DFT results

MoFe3Co (P1) | EAM (force field) | shear modulus (Hill average) 76.64 GPa | Young's modulus (Hill average) 201.8 GPa | Poisson's ratio (Hill average) 0.317 | longitudinal speed of sound in a polycrystal 5.732 km/s | transverse speed of sound in a polycrystal 2.970 km/s | elastic Debye temperature 428.5 K
Ti8In (I4/mmm) | PET-MAD-S 1.6 (machine-learned potential) | shear modulus (Hill average) 46.71 GPa | Young's modulus (Hill average) 121.3 GPa | elastic constant C11 176.8 GPa | elastic constant C12 37.05 GPa | elastic constant C13 86.87 GPa | elastic constant C33 127.5 GPa
Zr4GaSi (P4/mcc) | SevenNet-0 (machine-learned potential) | shear modulus (Hill average) 31.37 GPa | Young's modulus (Hill average) 85.88 GPa | elastic constant C11 136.7 GPa | elastic constant C12 87.72 GPa | elastic constant C13 97.02 GPa | elastic constant C33 149.4 GPa
MgZrZn2 (P4/mmm) | MACE-MPA-0 (machine-learned potential) | shear modulus (Hill average) 37.99 GPa | Young's modulus (Hill average) 95.61 GPa | elastic constant C11 91.80 GPa | elastic constant C12 48.32 GPa | elastic constant C13 54.42 GPa | elastic constant C33 96.77 GPa
AgHg3BiO6 (R-3c) | SevenNet-l3i5+D3(BJ) (machine-learned potential) (remark: doubtful: the cell is unstable against strain in DFT) | shear modulus (Hill average) 19.44 GPa | Young's modulus (Hill average) 52.37 GPa | elastic constant C11 82.67 GPa | elastic constant C12 45.29 GPa | elastic constant C13 42.17 GPa | elastic constant C33 89.23 GPa
Y7Pt2Se2 (Imm2) | MACE-MPA-0 (machine-learned potential) | shear modulus (Hill average) 30.64 GPa | Young's modulus (Hill average) 80.03 GPa | Poisson's ratio (Hill average) 0.306 | longitudinal speed of sound in a polycrystal 3.989 km/s | transverse speed of sound in a polycrystal 2.109 km/s | elastic Debye temperature 238.0 K
ordered Ga0.6Al0.4P0.4As0.6 (C2) | GGA-PBEsol | shear modulus (Hill average) 44.68 GPa | Young's modulus (Hill average) 112.2 GPa | Poisson's ratio (Hill average) 0.256 | Vickers hardness (empirical estimate) 6.747 GPa
ZrTi2Co3Cu6 (Fmmm) | SevenNet-l3i5 (machine-learned potential) | shear modulus (Hill average) 24.12 GPa | Young's modulus (Hill average) 68.81 GPa | highest zone-centre vibration of the computed cell 258.4 cm⁻¹ | energy of mixing from ZrCoCu2 and TiCoCu2 in the I4/mmm structure 12.52 meV/atom | Poisson's ratio (Hill average) 0.426 | longitudinal speed of sound in a polycrystal 4.851 km/s
Zr3Sc3Sn2 (Fmmm) | PET-MAD-S 1.6 (machine-learned potential) | shear modulus (Hill average) 35.67 GPa | Young's modulus (Hill average) 92.58 GPa | highest zone-centre vibration of the computed cell 246.1 cm⁻¹ | energy of mixing from Sc3Sn and Zr3Sn in the Pm-3m structure 23.54 meV/atom | Poisson's ratio (Hill average) 0.298 | longitudinal speed of sound in a polycrystal 4.540 km/s
CsFeI3 (C2/m) | SevenNet-l3i5 (machine-learned potential) | shear modulus (Hill average) 2.94 GPa | Young's modulus (Hill average) 7.52 GPa | highest zone-centre vibration of the computed cell 230.9 cm⁻¹ | Poisson's ratio (Hill average) 0.280 | longitudinal speed of sound in a polycrystal 1.583 km/s | transverse speed of sound in a polycrystal 0.875 km/s
Ta5Mo2 (I4/mmm) | EAM (force field) | shear modulus (Hill average) 76.42 GPa | Young's modulus (Hill average) 203.9 GPa | elastic constant C11 277.4 GPa | elastic constant C12 167.4 GPa | elastic constant C13 166.6 GPa | elastic constant C33 291.3 GPa
TiVZn4 (P4/mmm) | MACE-MPA-0 (machine-learned potential) | shear modulus (Hill average) 44.67 GPa | Young's modulus (Hill average) 117.0 GPa | elastic constant C11 158.7 GPa | elastic constant C12 56.63 GPa | elastic constant C13 93.78 GPa | elastic constant C33 116.8 GPa
HfZn3AlGa2 (C2/m) | SevenNet-0 (machine-learned potential) | shear modulus (Hill average) 29.81 GPa | Young's modulus (Hill average) 79.26 GPa | highest zone-centre vibration of the computed cell 274.6 cm⁻¹ | energy of mixing from HfZn3Ga3 and HfZn3Al3 in the R-3m structure -4.256 meV/atom | Poisson's ratio (Hill average) 0.330 | longitudinal speed of sound in a polycrystal 4.093 km/s
BaHfAs2O8 (P-3) | GGA-PBEsol | shear modulus (Hill average) 28.27 GPa | Young's modulus (Hill average) 66.09 GPa | elastic constant C11 63.75 GPa | elastic constant C12 0.08 GPa
Mn3FeCoGe3 (P6322) | MACE-MPA-0 (machine-learned potential) | shear modulus (Hill average) 62.36 GPa | Young's modulus (Hill average) 156.6 GPa | highest zone-centre vibration of the computed cell 310.1 cm⁻¹ | energy of mixing from Mn3Fe2Ge3 and Mn3Co2Ge3 in the P63/mcm structure 5.828 meV/atom | Poisson's ratio (Hill average) 0.255 | longitudinal speed of sound in a polycrystal 4.897 km/s
Ag2HgSiS4 (I-42m) | PET-OMAD-S (machine-learned potential) | shear modulus (Hill average) 18.80 GPa | Young's modulus (Hill average) 51.47 GPa | elastic constant C11 80.70 GPa | elastic constant C12 56.01 GPa | elastic constant C13 57.80 GPa | elastic constant C33 83.24 GPa
ZrMn2P2 (I4/mmm) | MACE-MPA-0 (machine-learned potential) (remark: doubtful: it relaxed to a cell whose proportions differ from the given one's by over 8%) | shear modulus (Hill average) 82.87 GPa | Young's modulus (Hill average) 211.7 GPa | elastic constant C11 255.0 GPa | elastic constant C12 118.8 GPa | elastic constant C13 113.3 GPa | elastic constant C33 227.2 GPa
Co2Ga2Sn (P-3m1) | MACE-MPA-0 (machine-learned potential) | shear modulus (Hill average) 54.49 GPa | Young's modulus (Hill average) 141.1 GPa | elastic constant C11 185.6 GPa | elastic constant C12 74.32 GPa | elastic constant C13 68.37 GPa | elastic constant C33 243.6 GPa
ordered PbSe0.8Te0.2 (Immm) | GGA-PBEsol | shear modulus (Hill average) 28.99 GPa | Young's modulus (Hill average) 73.28 GPa | Poisson's ratio (Hill average) 0.264 | longitudinal speed of sound in a polycrystal 3.285 km/s | transverse speed of sound in a polycrystal 1.861 km/s | elastic Debye temperature 199.7 K
FrLuS2 (R-3m) | GGA-PBEsol | shear modulus (Hill average) 29.61 GPa | Young's modulus (Hill average) 73.55 GPa | elastic constant C11 87.56 GPa | elastic constant C12 23.13 GPa | elastic constant C13 26.30 GPa | elastic constant C33 102.4 GPa
ordered Cd0.2Hg0.8Te (Imm2) | Stillinger-Weber (force field) | shear modulus (Hill average) 15.43 GPa | Young's modulus (Hill average) 41.28 GPa | Poisson's ratio (Hill average) 0.338 | longitudinal speed of sound in a polycrystal 2.870 km/s | transverse speed of sound in a polycrystal 1.421 km/s | elastic Debye temperature 147.0 K [experimental value: Cd0.2Hg0.8Te (alloy, F-43m): Young's modulus = 48.1 GPa (single crystal, (111) face, Bridgman-grown)]
Ca2CoCuO4 (Cmmm) | PET-OMat-S (machine-learned potential) | shear modulus (Hill average) 42.38 GPa | Young's modulus (Hill average) 112.9 GPa | highest zone-centre vibration of the computed cell 501.4 cm⁻¹ | Poisson's ratio (Hill average) 0.332 | longitudinal speed of sound in a polycrystal 6.140 km/s | transverse speed of sound in a polycrystal 3.078 km/s
CaZrAsPO8 (Cm) | r²SCAN | shear modulus (Hill average) 36.84 GPa | Young's modulus (Hill average) 93.02 GPa | energy of mixing from CaZrP2O8 and CaZrAs2O8 in the C2/m structure 4.941 meV/atom | Poisson's ratio (Hill average) 0.263 | longitudinal speed of sound in a polycrystal 5.563 km/s | transverse speed of sound in a polycrystal 3.157 km/s
SrHN (I4mm) | PET-MAD-S 1.6+D3(BJ) (machine-learned potential) | shear modulus (Hill average) 35.82 GPa | Young's modulus (Hill average) 90.22 GPa | elastic constant C11 147.7 GPa | elastic constant C12 15.70 GPa | elastic constant C13 23.69 GPa | elastic constant C33 140.7 GPa